First-principles data

Q: What does AM05 give for TiNbFe in Imma?
A: The DOS near EF (about ±0.2 eV) is 0.956 states/eV per atom.

Task: estimate the DFT-HSE06 result for Ca2Cu3Sb in R-3m.
Answer: DOS near EF (about ±0.2 eV) 0.429 states/eV per atom

Task: estimate the MS1 result for In2YSi2 in I4/mmm (on the lattice of Mg2YSi2).
Answer: DOS near EF (about ±0.2 eV) 0.549 states/eV per atom

Task: estimate the SCAN result for γ′-TaCo3 (biaxial ε∥ = +1.5%, (001) plane).
Answer: DOS near EF (about ±0.2 eV) 0.653 states/eV per atom, ⟨vF⟩ 3.049 10⁵ m/s, strain energy per atom 7.058 meV/atom and mean biaxial stress (tension positive) 6.255 GPa

Q: What does r²SCAN+SOC give for RuCu in P4/nmm?
A: The DOS near EF (about ±0.2 eV) is 0.819 states/eV per atom and the ⟨vF⟩ is 4.437 10⁵ m/s.

Task: estimate the rev-vdW-DF2 result for Ti6In2O in P4/mmm.
Answer: DOS near EF (about ±0.2 eV) 1.220 states/eV per atom

Q: What does r²SCAN+SOC give for Au5Ag in Cmmm (uniaxial [010] strain of +1%)?
A: The DOS near EF (about ±0.2 eV) is 0.273 states/eV per atom.

Q: What does DFT-HSE06 give for Y2NiGa in P4/mmm?
A: The DOS near EF (about ±0.2 eV) is 0.413 states/eV per atom.